Computed values

Formula  Symmetry  System  Functional  Result
BaAgCl6  R-3m  -  v2-sregTM  density of states within about 0.2 eV of the Fermi level 0.353 states/eV per atom
CuInSn  F-43m  -  LDA  density of states within about 0.2 eV of the Fermi level 0.349 states/eV per atom; mean Fermi velocity 11.82 10⁵ m/s; shear modulus (Hill average) 24.38 GPa; Young's modulus (Hill average) 66.20 GPa; elastic constant C11 119.8 GPa; elastic constant C12 56.45 GPa
AuCu3-type TmIn3  -  -  HISS  density of states within about 0.2 eV of the Fermi level 0.278 states/eV per atom; spin polarisation near the Fermi level 1.25 %; largest spin moment on one atom 1.035 μB
SrMoPO2  P4/mmm  at p = 4 GPa  PBEsol  density of states within about 0.2 eV of the Fermi level 0.308 states/eV per atom
Ti2InN  P6_3/mmc  -1.5% isotropic strain within the (0001) plane  PBEsol  density of states within about 0.2 eV of the Fermi level 0.476 states/eV per atom; energy relative to the unstrained cell 5.180 meV/atom; mean in-plane stress, positive in tension -4.248 GPa
RaCrSeO6  P312  at p = 6 GPa  PBEsol  density of states within about 0.2 eV of the Fermi level 0.524 states/eV per atom; spin polarisation near the Fermi level 94.02 %; largest spin moment on one atom 1.812 μB
PdRu6  R-3m  -  PBEsol  density of states within about 0.2 eV of the Fermi level 1.111 states/eV per atom; shear modulus (Hill average) 178.3 GPa; Young's modulus (Hill average) 450.1 GPa; elastic constant C11 603.4 GPa; elastic constant C12 203.5 GPa; elastic constant C13 153.5 GPa
TaRe2Ga  P4/mmm  cell parameters taken from TaMn2Ga  PBEsol  density of states within about 0.2 eV of the Fermi level 0.675 states/eV per atom; mean Fermi velocity 5.309 10⁵ m/s